compound & symmetry & method & high-frequency dielectric constant & refractive index & birefringence & below-gap reflectance & electronic part of the polarisability (αel) [Å³ per formula unit] \\
\hline
YZnPO & R-3m & hybrid DFT (HSE06) & 7.16 & 2.68 & 0.144 & 0.208 & 10.5 \\